hexagonal ordered Na0.25Li0.75BC (P-6m2, no. 187) was studied in WC (remark: doubtful: it includes the strain energy of another functional's geometry), where its NaBC–LiBC mixing energy (P-6m2 endmembers as reference) equals 26.11 meV/atom.